Calculated properties

## tmm adsorbed on Ru(0001), tmm: trimethylenemethane
rev-vdW-DF2 results
net Bader charge on the adsorbate: -0.40 e
work function change on adsorption (one adsorbate per 1.02 nm²): -0.58 eV
highest harmonic wavenumber of the adsorbate: 3047 cm-1

## Rh in Fm-3m, No. 225, free-standing [110] nanowire (d = 0.81 nm), 10 atoms/cell
r2SCAN results
remark: not checked against measurements; magnetic here, unlike the bulk, perhaps spuriously
excess energy over the bulk crystal (0 K): 1.103 eV/atom
excess energy per nominal surface area (0 K): 2.59 J/m²

## sapphire (Al2O3), gadolinium-for-aluminum substitution, charge state 0, orientational average
HSE06 (partly with r²SCAN force constants) + T-matrix and Boltzmann transport results
remark: the same calculation in r2SCAN missed its lab check; may not be converged in the phonon mesh
lattice thermal conductivity at 300 K (1e17 defects/cm³): 37.3 W/(m K)
lattice thermal conductivity at 300 K (1e18 defects/cm³): 36.9 W/(m K)
lattice thermal conductivity at 300 K (1e19 defects/cm³): 34.3 W/(m K)
lattice thermal conductivity at 300 K (1e20 defects/cm³): 24.2 W/(m K)
lattice thermal conductivity at 300 K (1e21 defects/cm³): 9.82 W/(m K)

## indium zinc oxide (amorphous, 1 In per 3 Zn), Zn atom (bonded to 4 O; 2.46 Å from the defect) at an O vacancy (charge 0; the missing O was bonded to 1 In and 3 Zn; nearest metals Zn at 1.4 Å, Zn at 1.8 Å, In at 2.0 Å, Zn at 2.5 Å and Zn at 3.1 Å)
r2SCAN results
remark: such values missed their lab check; a learned potential made the glass; the structure isn't a minimum in HSE06; the sign means little, as η is near 1
quadrupole coupling C_Q of ⁶⁷Zn: 15.0 MHz
field-gradient asymmetry η: 0.97

## amorphous InGaZnO4, In atom (bonded to 5 O; 3.41 Å from the defect) at interstitial H (charge -1; as a hydroxyl; nearest metals Ga at 2.5 Å, In at 2.6 Å, Zn at 2.8 Å, Zn at 2.9 Å and In at 3.1 Å)
r2SCAN results
remark: such values missed their lab check, which had only other elements; a learned potential made the glass; it may ionize in a larger cell; metals trap two of the electrons, and in HSE06 such forms are almost never as stable as charge +1; the sign means little, as η is near 1
quadrupole coupling C_Q of ¹¹⁵In: -163 MHz
field-gradient asymmetry η: 0.90

## HNMe2 adsorbed on bare Si0.5Ge0.5(100), with buckled dimers (p(2×2)), adsorbed as the whole molecule, 0.82 per square nanometre
r²SCAN+rVV10 results
remark: one random arrangement of the alloy
shortest bond from adsorbate N to surface Si: 1.95 Å
largest change in C-N bond length on adsorption: 0.034 Å
largest change in N-H bond length on adsorption: 0.014 Å
largest change in C-H bond length on adsorption: -0.013 Å

## rearranged clean β-Ga2O3(010) + 7.3 adsorbed HF per nm², reaction HF(g) → HF(surface, split or whole), cell area 1.37 nm²
r²SCAN+rVV10 results
remark: not checked against measurements; a rebuilt layer, which a real surface needn't reach
mean reaction energy (from zero up to this coverage): -1.91 eV
mean reaction energy (from 5.1 per nm² up to this coverage): -1.45 eV

## Lu- and Nb-codoped o-ZrO2 (Pca2₁), Lu at 6.25% and Nb at 6.25% of the cation sublattice, stress-free cell, one SQS of composition Zr28Lu2Nb2O64, uniform +P to -P reversal, polar ↔ spacer layers
LDA results
remark: not checked against measurements
energy of the reversed state relative to the start, with the dopants left in place: -0.8 meV per formula unit
spontaneous polarization (half the charge switched along c): 56.7 μC/cm²

## SiH3Cl* → SiH3* + Cl* on the Si-terminated TaSi2(10-12) surface
harmonic transition-state theory on r²SCAN+rVV10//rev-vdW-DF2 results
remark: the same calculation in rev-vdW-DF2 missed its lab check on barriers; it probably has a faster way to split
log10 of the forward rate constant in s⁻¹ (200 °C): 9.7
log10 of the forward rate constant in s⁻¹ (300 °C): 10.2
log10 of the forward rate constant in s⁻¹ (400 °C): 10.5
log10 of the backward rate constant in s⁻¹ (300 °C, per site at unit coverages): 5.0
log10 of the reaction probability per collision from the gas (300 °C): 0.0

## SiOC(CH3)(CHC(CH3)(O)) adsorbed on the Mo(321) surface
r²SCAN+rVV10//rev-vdW-DF2 results
remark: the same calculation in rev-vdW-DF2 missed its lab check
formation energy (against CH4(g), H2O(g), SiH4(g) and H2(g)): 1.08 eV

## CH3C(CH)CH2* → CH3C(C)CH2* + H* on the Al-terminated Al3Ta(110) surface
optB88-vdW//rev-vdW-DF2 results
remark: not checked against measurements
reaction energy (each species adsorbed separately): 0.35 eV

## gaseous Y(g) atom, lowest unrestricted SCF solution found
scalar-relativistic r²SCAN results
net number of unpaired spins: 1
highest occupied orbital energy: -3.20 eV

## bare W(110) versus amorphous Si3N4 with 4.3 NH2 and 4.3 NH per nm², initial uptake of HfI4 after the inhibitor butanal (100 Pa; a full layer wherever it stays), p_precursor = 10 Pa
transition-state theory on rev-vdW-DF2//r²SCAN+rVV10 (no better than guessing on published processes) results
remark: this method missed its lab check on sticking probabilities; first steps on ideal surfaces, not a film's selectivity; one patch of a glass that a learned potential made; the limits are for a further step that takes 1 s or no time; the slab has a lower form; this approach missed its lab check on selectivity; uptake on Si3N4 may be too high; uptake on W(110) is rough
lower limit of log10 of the uptake rate on W(110) over that on Si3N4 (150 °C): -26.6
lower limit of log10 of the uptake rate on W(110) over that on Si3N4 (250 °C): -23.8
lower limit of log10 of the uptake rate on W(110) over that on Si3N4 (350 °C): -22.8
upper limit of log10 of the uptake rate on W(110) over that on Si3N4 (150 °C): -8.5
upper limit of log10 of the uptake rate on W(110) over that on Si3N4 (250 °C): -8.0
upper limit of log10 of the uptake rate on W(110) over that on Si3N4 (350 °C): -7.6

## α-cristobalite SiO2 cut along the (101) plane and hydroxylated to 4.9 Q³ Si–OH groups per nm², etch step (*O)3Si(SH) + H2O(g) → (*O)2Si(OH)(SH) + *OH (H2O breaking the Si-O back bond), in-plane cell area of 1.63 nm²
HSE06-D3(BJ)//r²SCAN+rVV10 with a CCSD(T) cluster correction results
remark: not checked against measurements
adsorption energy before reaction (negative if bound): -0.55 eV
reaction energy (from the separated reactants to the product): 1.02 eV

## bare W(110), reaction [CH2O]* + Hf(NEtMe)4 → NEtMe* + [CH2O]Hf(NEtMe)3* (Hf(NEtMe)4 = tetrakis(ethylmethylamido)hafnium) at a full inhibitor layer of trimethoxy(propyl)silane (bound by Si(nPr)(OMe)3 → SiC5H13O2* + CH2O* + ½ H2; 2.0 per nm²), 1.48 nm² cell
r²SCAN+rVV10 results
remark: other bonds change too
reacting Hf-O distance at the transition state: 2.16 Å
reacting Hf-N distance at the transition state: 2.81 Å
reacting N-W distance at the transition state: 2.49 Å

## the gas-phase dissociative ionization e⁻ + GeCl4(NMe3) → GeCl3(NMe3) + Cl⁺ + 2 e⁻
ωB97M-V//ωB97X-D3(BJ) results
remark: not checked against measurements
thermochemical threshold energy at 0 K: 16.25 eV

## monoclinic ZrO2 in P2_1/c, No. 14, fluorine–vacancy defect pair (F_{O}–Vac_{O}), minimum-energy configuration at every charge state
DD-r²SCAN results
remark: not checked against measurements
transition level above valence band (0/-1): 5.57 eV
pressure coefficient of the transition level's height above the valence band (0/-1): 13 meV/GPa
pressure coefficient of the transition level's depth below the conduction band (0/-1): -11 meV/GPa

## V_O near the m-HfO2(001)/a-SiO2 interface, interface 1, depth 0.6 Å into a-SiO2, CN(Hf) = 1, CN(Si) = 1
TASK results
remark: one site in one model; a metastable level in HSE06; the same calculation in HSE06 missed its lab check
transition level above valence band of monoclinic HfO2 (+2/+1): 4.56 eV
transition level above valence band of monoclinic HfO2 (+1/0): 2.92 eV

## gas-phase ion-pair formation e⁻ + ZnEt(NEt2) → Zn(NEt2)⁻ + C2H5⁺ + e⁻
ωB97M-V//ωB97X-D3(BJ) results
remark: not checked against measurements
thermochemical threshold energy at 0 K: 9.69 eV

## isolated neutral Tc–Hg diatomic system, lowest-lying state found, central collision (b = 0), energy in the centre-of-mass frame
scalar-relativistic LDA results
remark: not checked against measurements
distance of closest approach (at 1 eV): 2.152 Å
distance of closest approach (at 3 eV): 1.997 Å
distance of closest approach (at 10 eV): 1.769 Å
distance of closest approach (at 30 eV): 1.515 Å
distance of closest approach (at 100 eV): 1.223 Å
distance of closest approach (at 300 eV): 0.978 Å

## Ti(HN(CH3)2)N adsorbed on N/Ti-terminated TiN(100)
RPBE//rev-vdW-DF2 results
remark: the same calculation in rev-vdW-DF2 missed its lab check
formation energy (against Ti(s), CH4(g), NH3(g) and H2(g)): 2.81 eV

## prereaction complex for gas-phase formation of MoH(SiH3)Br4 from MoBr4 and SiH4 by oxidative addition (OA), total spin 1
PW6B95-D3(BJ)//ωB97X-D3(BJ) results
remark: not checked against measurements
enthalpy at 298 K relative to the separated reactants: -8.4 kJ/mol

## vacant O site in amorphous In–Zn oxide (In:Zn = 1:2), simulation cell of 156 atoms, sample ID 4, Fermi level at the conduction band bottom, energies vs. ½O2
HISS results
remark: a learned potential made the glass; not checked against measurements
formation energy at the most stable site (charge +2): 2.28 eV
formation energy at the most stable site (charge 0): 2.84 eV

## the gas-phase dissociative ionization e⁻ + WOF4(NHMe2) → WOF3(NHMe2)⁺ + F + 2 e⁻
ωB97M-V//ωB97X-D3(BJ) results
remark: not checked against measurements
thermochemical threshold energy at 0 K: 12.16 eV

## Σ11(113)[1-10] symmetric tilt GB in fcc Al
r2SCAN results
remark: this method missed its lab check
grain boundary energy: 0.238 J/m²
excess volume per area: 0.19 Å

## Zn and Hf co-doped wurtzite GaN (8.33% and 8.33% of cation sites, respectively), (0001) layer biaxially strained by -2%, one Ga40Zn4Hf4N48 quasirandom cell, no configurational averaging
r2SCAN results
remark: not checked against measurements
electromechanical coupling kt²: 1.3 %

## polar o-ZrO2 with 6.25% of the cations replaced by Ce, (111) film with ε_xx = ε_yy = -1% in the film plane, one quasirandom Zr30Ce2O64 supercell, monodomain, index 1 for the long axis, index 3 for the polarization direction relative to fluorite
LDA results
remark: not checked against measurements
piezoelectric constant e33: -2.11 C/m²
piezoelectric constant e31: -0.97 C/m²
piezoelectric constant e32: -1.76 C/m²
piezoelectric constant e15: -0.08 C/m²
piezoelectric constant e24: 0.81 C/m²

## an isolated pair of neutral Mg and Hg atoms, lowest electronic state found, classical scattering by the repulsive part of the potential, by centre-of-mass energy
scalar-relativistic r²SCAN results
remark: not checked against measurements
momentum-transfer cross section (at 100 eV): 4.05 Å²
momentum-transfer cross section (at 300 eV): 2.44 Å²
momentum-transfer cross section (at 1000 eV): 1.25 Å²
momentum-transfer cross section (at 3000 eV): 0.623 Å²

## Hf(NH2)Cl4* → Hf(NH)Cl4* + H* on Hf/N-terminated HfN(100)
rev-vdW-DF2 results
remark: this method puts whole depositions too far uphill; the program warned about an electronic state
reaction energy (each species adsorbed separately): -0.17 eV

## gaseous PFBr, name: bromofluorophosphorus
ωB97X-D3(BJ) results
zero-point energy: 0.096 eV

## bare GaAs (110) substrate, surface As atom (bonded to H and 3 Ga; 0.4 Å below the adsorbate-free surface's top heavy atom) beside reacted HCl (split into Cl (on Ga) and H (on As)), adsorption density 0.74 nm⁻²
HSE06 ΔSCF on r²SCAN+rVV10 geometries results
remark: its lab check passed, but had no case like this; its calibration, in a metal, may not carry over; other products may be lower
core-level As 3d5/2 binding energy (from the vacuum level of the adsorbate-free surface, calibrated to one measured line): 46.57 eV

## amorphous TiO2 surface bearing 4.1 OH groups per nm², reaction O-H* + MoCp2H2 → O-MoH2(C5H5)* + CpH (MoCp2H2 = bis(cyclopentadienyl)dihydridomolybdenum), supercell area of 1.46 nm²
r²SCAN+rVV10 results
remark: this method missed its lab check on barriers; a lower path may exist; one patch of a glass that a learned potential made
activation barrier (from the adsorbed state): 1.43 eV
transition-state energy (relative to the separated reactants): 0.10 eV